Relaxed structures from a DFT study of the gas-phase silylation Pt(CH3)2(cod) + SiH2Cl2 → Pt(SiHCl2)(CH3)(cod) + CH4; cod: 1,5-cyclooctadiene

They can include metastable forms and fragments. Learned potentials proposed many of the starting structures.

A free molecule (9 C, 2 Cl, 16 H, 1 Pt and 1 Si atoms, singlet), relaxed in ωB97X-D3(BJ):
29
pbc="F F F"
Pt 0.781 -0.525 -0.311
C 1.707 -2.322 0.133
H 2.598 -2.123 0.755
H 1.025 -2.966 0.715
H 2.052 -2.909 -0.733
C -1.177 -0.938 0.945
H -1.223 -2.028 0.858
C -0.231 -0.42 1.79
H 0.388 -1.134 2.345
C -0.066 1.03 2.184
H -0.694 1.249 3.066
H 0.977 1.159 2.514
C -0.363 2.041 1.061
H -1.439 2.255 1.003
H 0.114 2.997 1.325
C 0.15 1.618 -0.309
H 1.034 2.15 -0.671
C -0.582 0.926 -1.265
H -0.24 1.005 -2.303
C -1.978 0.365 -1.108
H -2.077 -0.457 -1.834
H -2.721 1.127 -1.406
C -2.312 -0.165 0.3
H -2.624 0.654 0.962
H -3.181 -0.836 0.221
Cl 2.687 1.397 -2.757
Si 2.285 -0.512 -2.021
H 3.629 -1.099 -1.82
Cl 1.482 -1.538 -3.64
